{"compound": "Mn2FeSi", "space_group": "#216", "system": "without spin polarization", "method": "r²SCAN", "V/N [Å³ per atom]": 10}
{"compound": "Na2CdS2", "space_group": "Ibam", "method": "r²SCANh", "calculated Eg^dir [eV]": 2.86, "density [g/cm3]": 3.13}